crystal; symmetry; case; method; remark; mean phonon relaxation rate due to defect scattering at 2 THz [ns⁻¹]; mean phonon relaxation rate due to defect scattering at 3 THz [ns⁻¹]; mean phonon relaxation rate due to defect scattering at 4 THz [ns⁻¹]; mean phonon relaxation rate due to defect scattering at 6 THz [ns⁻¹]; mean phonon relaxation rate due to defect scattering at 8 THz [ns⁻¹]; mean phonon relaxation rate due to defect scattering at 12 THz [ns⁻¹]
rock-salt MgO; -; Co incorporated on the Mg sublattice, defect charge +1, concentration 1e20 cm⁻³, carrier-phonon scattering not included; HSE06 (partly with r²SCAN force constants) + T-matrix and Boltzmann transport; "the same calculation in r2SCAN missed its lab check on dopants that give free carriers; the defect's scattering is probably a little low"; 0.19; 1.1; 4.7; 49; 77; 86
3C-SiC; F-43m; Rh incorporated on the C sublattice, defect charge +1, concentration 1e20 cm⁻³, carrier-phonon scattering not included; PBEsol (partly with r²SCAN force constants) + T-matrix and Boltzmann transport; "the same calculation in r2SCAN missed its lab check on dopants that give free carriers; the defect's scattering is probably a little low; from a small supercell, whose images affect the defect strongly"; 4.2; 480; 22; 37; 110; 110